First-principles data

At the r2SCAN meta-GGA level, the 13 O atoms (those within 4 Å of the defect) at interstitial H (charge -1; as H on metal; nearest metals In at 1.9 Å, In at 1.9 Å, Zn at 2.9 Å, Ga at 3.1 Å and Zn at 3.7 Å) in a-InGaZnO$_{4}$ obtained at a quenching rate of 270 K ps⁻¹ (remark: not checked against measurements; a learned potential made the glass; usually not the lowest form at this charge; without the cell's charged background, about 0.2 eV higher per unit of positive charge) shows a mean initial-state ΔE$_{B}$(O 1s) relative to the same atoms with no defect of -0.16 eV.